Computed values

## α-cristobalite SiO2(101) with 4.9 ≡Si-OH per nm² (one OH per surface Si bearing it), etch step (*O)3Si(OH) + H2O(g) + H2O(g) → (*O)2Si(OH)2 + *OH + H2O(g) (H2O breaking the Si-O back bond, with a second H2O as the proton's relay), 1.63 nm² supercell
rev-vdW-DF2//r2SCAN+rVV10 results
remark: not checked against measurements
co-adsorption energy of both molecules before reaction (negative if bound): -1.42 eV
reaction energy from the separated reactants to the separated products: 0.43 eV
ΔE_rxn (separated reactants → separated products, most favourable site found): -0.06 eV
energy of reaction from the isolated reactants to the adsorbed products, without desorption: 0.08 eV